Relaxed structures from a DFT study of SiCl2 adsorbed on Si-terminated Mo3Si(110) precovered with 11.8 O per nm²

They can include metastable forms and reference structures, such as a clean host or a free molecule. Learned potentials proposed many of the starting structures, and made any amorphous part.

A slab (Cl2Mo48O16Si25), relaxed in rev-vdW-DF2 with the first 32 atoms held:
91
Lattice="11.9807 0 0 -3.9936 11.2955 0 0 0 22.5" pbc="T T F"
Si 5.99 0 6
Si 9.984 1.412 6
Si 1.997 2.824 6
Si 5.99 4.236 6
Si -1.997 5.648 6
Si 1.997 7.06 6
Si 5.99 8.472 6
Si -1.997 9.884 6
Mo 0.499 0.706 6.865
Mo 3.494 0.706 6.865
Mo -0.499 3.53 6.865
Mo 8.486 3.53 6.865
Mo 4.493 6.354 6.865
Mo 7.488 6.354 6.865
Mo 0.499 9.178 6.865
Mo 3.494 9.178 6.865
Mo 7.987 0.706 7.729
Mo 5.99 2.118 7.729
Mo 3.994 3.53 7.729
Mo 1.997 4.942 7.729
Mo 0 6.354 7.729
Mo -1.997 7.766 7.729
Mo 7.987 9.178 7.729
Mo 5.99 10.589 7.729
Mo 1.498 2.118 8.594
Mo 10.483 2.118 8.594
Mo 6.489 4.942 8.594
Mo 9.485 4.942 8.594
Mo 2.496 7.766 8.594
Mo 5.491 7.766 8.594
Mo -1.498 10.589 8.594
Mo 1.498 10.589 8.594
Si 7.946 2.827 9.436
Si 0.049 4.237 9.438
Si 3.977 5.657 9.44
Si 0.052 0.008 9.476
Si 3.944 1.445 9.451
Si 7.99 7.066 9.463
Si 0.016 8.423 9.486
Si 3.996 9.889 9.451
Mo 9.399 0.666 10.336
Mo 6.486 0.789 10.318
Mo 5.441 3.531 10.302
Mo -1.477 6.38 10.331
Mo 6.529 9.268 10.331
Mo 2.51 3.561 10.388
Mo 1.476 6.303 10.445
Mo -2.514 9.114 10.366
Mo 9.968 3.506 10.993
Mo -0.044 10.558 11.023
Mo -0.056 2.055 11.134
Mo 6.044 6.367 11.144
Mo 4.032 7.794 11.126
Mo 2.039 9.287 11.132
Mo 8.022 4.911 11.178
Mo 2.014 0.697 11.423
Mo 4.554 1.994 12.011
Mo 0.301 4.79 12.092
Mo 8.527 7.614 12.107
Mo 7.474 10.71 12.133
Mo 7.307 2.059 12.178
Mo 3.733 5.083 12.2
Mo -0.608 7.613 12.241
Mo 4.452 10.656 12.151
Si 6.029 4.189 12.734
Si 5.946 8.61 12.688
Si 1.992 7.07 12.778
Si 2.221 3.231 12.937
O 11.314 1.32 13.087
O 8.588 5.697 13.107
O 3.623 7.045 13.123
O 2.563 9.986 13.13
O 2.766 1.693 13.18
Si 9.877 2.146 13.178
O 6.628 7.209 13.161
O -2.679 10.951 13.171
Si 9.927 4.755 13.269
Si -1.351 9.953 13.27
Si 1.184 10.91 13.269
O 8.617 1.086 13.501
O -0.827 5.825 13.544
O 5.731 1.166 13.555
O -2.003 8.453 13.607
O 5.999 9.976 13.614
O 0.938 3.785 13.763
O 0.905 7.684 13.763
O 9.82 3.426 14.271
O -0.088 10.449 14.266
Si 4.331 4.634 14.544
Cl 4.197 2.975 15.741
Cl 4.774 6.161 15.839

A slab (Cl2Mo48O16Si25), relaxed in rev-vdW-DF2 with the first 32 atoms held:
91
Lattice="11.9807 0 0 -3.9936 11.2955 0 0 0 22.5" pbc="T T F"
Si 5.99 0 6
Si 9.984 1.412 6
Si 1.997 2.824 6
Si 5.99 4.236 6
Si -1.997 5.648 6
Si 1.997 7.06 6
Si 5.99 8.472 6
Si -1.997 9.884 6
Mo 0.499 0.706 6.865
Mo 3.494 0.706 6.865
Mo -0.499 3.53 6.865
Mo 8.486 3.53 6.865
Mo 4.493 6.354 6.865
Mo 7.488 6.354 6.865
Mo 0.499 9.178 6.865
Mo 3.494 9.178 6.865
Mo 7.987 0.706 7.729
Mo 5.99 2.118 7.729
Mo 3.994 3.53 7.729
Mo 1.997 4.942 7.729
Mo 0 6.354 7.729
Mo -1.997 7.766 7.729
Mo 7.987 9.178 7.729
Mo 5.99 10.589 7.729
Mo 1.498 2.118 8.594
Mo 10.483 2.118 8.594
Mo 6.489 4.942 8.594
Mo 9.485 4.942 8.594
Mo 2.496 7.766 8.594
Mo 5.491 7.766 8.594
Mo -1.498 10.589 8.594
Mo 1.498 10.589 8.594
Si 3.946 1.43 9.424
Si 0.04 4.205 9.421
Si 0.02 0.041 9.517
Si 7.943 2.814 9.452
Si 4 5.639 9.473
Si 7.989 7.062 9.459
Si 0.012 8.433 9.476
Si 3.991 9.91 9.454
Mo 6.476 0.773 10.327
Mo 5.463 3.514 10.323
Mo 2.521 3.566 10.324
Mo 1.498 6.326 10.319
Mo -1.444 6.374 10.341
Mo 6.514 9.25 10.346
Mo 9.415 0.675 10.351
Mo -2.528 9.113 10.361
Mo 9.96 3.468 11.004
Mo -0.032 10.533 11.023
Mo 8.049 4.925 11.141
Mo 4.033 7.811 11.099
Mo 6.038 6.376 11.166
Mo 2.038 9.274 11.175
Mo 1.994 0.655 11.411
Mo -0.022 2.107 11.395
Mo 4.52 1.908 11.968
Mo 0.315 4.913 11.965
Mo 8.545 7.617 12.092
Mo 7.43 10.622 12.149
Mo 7.353 2.077 12.211
Mo 3.574 5.079 12.243
Mo -0.5 7.621 12.216
Mo 4.426 10.698 12.16
Si 2.171 7.035 12.732
Si 5.823 4.299 12.75
Si 5.752 8.48 12.778
Si 2.262 3.171 12.904
O 11.191 1.161 13.148
O 8.659 5.673 13.063
O 2.8 1.633 13.178
Si 9.831 2.103 13.247
O 0.636 3.204 13.175
O 6.725 7.216 13.168
O 2.545 10.043 13.159
O -2.698 10.907 13.159
Si 9.983 4.719 13.27
Si -1.345 9.945 13.253
Si 1.159 10.936 13.293
O 5.654 1.214 13.547
O 8.575 1.054 13.58
O -0.72 5.75 13.551
O -1.934 8.419 13.577
O 5.96 9.9 13.598
O 6.892 3.533 13.68
O 1.036 7.676 13.687
O 9.896 3.407 14.299
O -0.102 10.436 14.277
Si 3.701 5.283 14.585
Cl 4.382 6.896 15.68
Cl 3.137 3.923 16.021

A slab (Cl2Mo48O16Si25), relaxed in rev-vdW-DF2 with the first 32 atoms held:
91
Lattice="11.9807 0 0 -3.9936 11.2955 0 0 0 22.5" pbc="T T F"
Si 5.99 0 6
Si 9.984 1.412 6
Si 1.997 2.824 6
Si 5.99 4.236 6
Si -1.997 5.648 6
Si 1.997 7.06 6
Si 5.99 8.472 6
Si -1.997 9.884 6
Mo 0.499 0.706 6.865
Mo 3.494 0.706 6.865
Mo -0.499 3.53 6.865
Mo 8.486 3.53 6.865
Mo 4.493 6.354 6.865
Mo 7.488 6.354 6.865
Mo 0.499 9.178 6.865
Mo 3.494 9.178 6.865
Mo 7.987 0.706 7.729
Mo 5.99 2.118 7.729
Mo 3.994 3.53 7.729
Mo 1.997 4.942 7.729
Mo 0 6.354 7.729
Mo -1.997 7.766 7.729
Mo 7.987 9.178 7.729
Mo 5.99 10.589 7.729
Mo 1.498 2.118 8.594
Mo 10.483 2.118 8.594
Mo 6.489 4.942 8.594
Mo 9.485 4.942 8.594
Mo 2.496 7.766 8.594
Mo 5.491 7.766 8.594
Mo -1.498 10.589 8.594
Mo 1.498 10.589 8.594
Si 3.961 1.439 9.42
Si 7.943 2.833 9.439
Si 0.001 0.043 9.482
Si 0.062 4.226 9.454
Si 3.995 5.66 9.455
Si 7.988 7.053 9.472
Si 0.008 8.422 9.492
Si 4.001 9.89 9.469
Mo 9.43 0.676 10.346
Mo 6.51 0.777 10.306
Mo 5.434 3.521 10.309
Mo 2.547 3.589 10.323
Mo -1.452 6.36 10.346
Mo 6.536 9.259 10.331
Mo 1.51 6.333 10.415
Mo -2.521 9.104 10.352
Mo 9.968 3.49 11.002
Mo -0.012 10.564 11.002
Mo 4.006 7.777 11.146
Mo 1.98 0.645 11.193
Mo 8.021 4.913 11.174
Mo 6.012 6.356 11.167
Mo 2.04 9.277 11.151
Mo -0.003 2.149 11.324
Mo 4.498 1.956 11.98
Mo 0.414 4.886 12.107
Mo 8.541 7.637 12.108
Mo 7.498 10.688 12.13
Mo 7.314 2.063 12.16
Mo -0.572 7.703 12.2
Mo 4.452 10.64 12.158
Mo 3.625 5.047 12.331
Si 5.998 4.195 12.721
Si 5.961 8.609 12.684
Si 2.369 2.803 12.757
Si 1.952 7.026 13.004
O 11.174 1.2 13.106
O 8.612 5.704 13.099
O 3.625 7.106 13.133
O 2.577 10.041 13.125
O -2.61 11.122 13.136
Si 9.803 2.121 13.195
O 0.785 3.094 13.161
Si 9.95 4.753 13.242
O 6.637 7.205 13.156
Si -1.33 10.072 13.23
Si 1.197 10.966 13.262
O 8.544 1.066 13.525
O 5.734 1.229 13.532
O 1.839 5.442 13.541
O -0.801 5.808 13.551
O -1.97 8.561 13.557
O 5.98 9.958 13.625
O 0.862 7.965 13.701
O 9.835 3.422 14.259
O -0.093 10.574 14.26
Si 4.508 4.569 14.612
Cl 4.173 2.943 15.821
Cl 5.08 6.079 15.876

A slab (Cl2Mo48O16Si25), relaxed in rev-vdW-DF2 with the first 32 atoms held:
91
Lattice="11.9807 0 0 -3.9936 11.2955 0 0 0 22.5" pbc="T T F"
Si 5.99 0 6
Si 9.984 1.412 6
Si 1.997 2.824 6
Si 5.99 4.236 6
Si -1.997 5.648 6
Si 1.997 7.06 6
Si 5.99 8.472 6
Si -1.997 9.884 6
Mo 0.499 0.706 6.865
Mo 3.494 0.706 6.865
Mo -0.499 3.53 6.865
Mo 8.486 3.53 6.865
Mo 4.493 6.354 6.865
Mo 7.488 6.354 6.865
Mo 0.499 9.178 6.865
Mo 3.494 9.178 6.865
Mo 7.987 0.706 7.729
Mo 5.99 2.118 7.729
Mo 3.994 3.53 7.729
Mo 1.997 4.942 7.729
Mo 0 6.354 7.729
Mo -1.997 7.766 7.729
Mo 7.987 9.178 7.729
Mo 5.99 10.589 7.729
Mo 1.498 2.118 8.594
Mo 10.483 2.118 8.594
Mo 6.489 4.942 8.594
Mo 9.485 4.942 8.594
Mo 2.496 7.766 8.594
Mo 5.491 7.766 8.594
Mo -1.498 10.589 8.594
Mo 1.498 10.589 8.594
Si 3.938 1.441 9.444
Si 0.046 4.224 9.441
Si 0.048 0.009 9.479
Si 7.942 2.816 9.456
Si 3.996 5.642 9.457
Si 7.988 7.072 9.455
Si 0.023 8.428 9.461
Si 3.986 9.888 9.466
Mo 9.4 0.673 10.342
Mo 6.471 0.78 10.333
Mo 5.45 3.521 10.343
Mo 1.491 6.287 10.335
Mo -1.446 6.381 10.326
Mo 6.516 9.269 10.333
Mo 2.513 3.556 10.387
Mo -2.515 9.114 10.358
Mo 9.985 3.507 10.999
Mo -0.045 10.532 11.02
Mo -0.054 2.059 11.145
Mo 8.052 4.941 11.12
Mo 6.043 6.376 11.153
Mo 4.007 7.776 11.154
Mo 2.017 9.251 11.182
Mo 2.01 0.673 11.411
Mo 4.528 1.935 12.002
Mo 0.369 4.888 12.097
Mo 8.513 7.609 12.09
Mo 7.463 10.708 12.134
Mo 7.4 2.082 12.198
Mo -0.561 7.547 12.218
Mo 4.458 10.706 12.181
Mo 3.679 5.102 12.298
Si 5.912 4.285 12.749
Si 1.878 7.096 12.747
Si 5.942 8.601 12.689
Si 2.198 3.175 12.905
O 11.338 1.319 13.085
O 8.617 5.688 13.052
O 3.53 7.096 13.131
O 2.763 1.646 13.178
Si 9.92 2.17 13.222
O 6.653 7.212 13.177
Si -1.347 9.925 13.229
O 2.563 9.998 13.174
O -2.684 10.914 13.163
Si 9.968 4.769 13.282
Si 1.178 10.91 13.271
O 8.676 1.09 13.544
O 5.673 1.178 13.552
O -0.817 5.872 13.593
O -1.965 8.415 13.571
O 5.989 9.962 13.62
O 6.962 3.491 13.687
O 0.903 3.711 13.719
O 9.912 3.452 14.302
O -0.079 10.371 14.253
Si 3.979 4.73 14.657
Cl 4.04 3.042 15.804
Cl 4.233 6.267 15.991

A slab (Mo48O16Si24), relaxed in rev-vdW-DF2 with the first 32 atoms held:
88
Lattice="11.9807 0 0 -3.9936 11.2955 0 0 0 22.5" pbc="T T F"
Si 5.99 0 6
Si 9.984 1.412 6
Si 1.997 2.824 6
Si 5.99 4.236 6
Si -1.997 5.648 6
Si 1.997 7.06 6
Si 5.99 8.472 6
Si -1.997 9.884 6
Mo 0.499 0.706 6.865
Mo 3.494 0.706 6.865
Mo -0.499 3.53 6.865
Mo 8.486 3.53 6.865
Mo 4.493 6.354 6.865
Mo 7.488 6.354 6.865
Mo 0.499 9.178 6.865
Mo 3.494 9.178 6.865
Mo 7.987 0.706 7.729
Mo 5.99 2.118 7.729
Mo 3.994 3.53 7.729
Mo 1.997 4.942 7.729
Mo 0 6.354 7.729
Mo -1.997 7.766 7.729
Mo 7.987 9.178 7.729
Mo 5.99 10.589 7.729
Mo 1.498 2.118 8.594
Mo 10.483 2.118 8.594
Mo 6.489 4.942 8.594
Mo 9.485 4.942 8.594
Mo 2.496 7.766 8.594
Mo 5.491 7.766 8.594
Mo -1.498 10.589 8.594
Mo 1.498 10.589 8.594
Si 3.954 1.428 9.429
Si 0.036 4.211 9.427
Si 4.007 5.646 9.443
Si 0.02 0.04 9.525
Si 7.947 2.809 9.454
Si 7.985 7.062 9.467
Si 0.005 8.434 9.48
Si 3.992 9.902 9.464
Mo 9.417 0.671 10.35
Mo 6.477 0.764 10.325
Mo 5.48 3.497 10.311
Mo 2.524 3.563 10.338
Mo 1.475 6.334 10.305
Mo -1.454 6.372 10.341
Mo 6.514 9.242 10.346
Mo -2.531 9.114 10.365
Mo 9.965 3.468 11.003
Mo -0.035 10.54 11.023
Mo 8.041 4.919 11.141
Mo 4.014 7.783 11.115
Mo 6.028 6.351 11.173
Mo 2.032 9.259 11.173
Mo 1.999 0.669 11.408
Mo -0.014 2.116 11.39
Mo 4.526 1.932 11.983
Mo 0.344 4.928 11.979
Mo 3.541 5.024 12.074
Mo 8.54 7.615 12.097
Mo 7.434 10.624 12.149
Mo 7.359 2.079 12.203
Mo -0.507 7.633 12.207
Mo 4.427 10.69 12.157
Si 5.784 4.278 12.774
Si 2.155 6.985 12.754
Si 5.776 8.483 12.761
O 11.196 1.164 13.144
Si 2.295 3.229 13.072
O 8.653 5.672 13.057
O 2.801 1.655 13.177
Si 9.836 2.106 13.249
O 0.645 3.201 13.164
O 6.72 7.215 13.187
O 2.55 10.031 13.151
O -2.693 10.92 13.158
Si 9.98 4.717 13.258
Si -1.343 9.955 13.258
Si 1.162 10.926 13.282
O 5.667 1.203 13.533
O -0.731 5.758 13.534
O 8.58 1.055 13.571
O -1.934 8.43 13.577
O 5.957 9.902 13.591
O 6.913 3.526 13.654
O 1.017 7.695 13.663
O 9.902 3.411 14.297
O -0.098 10.444 14.278
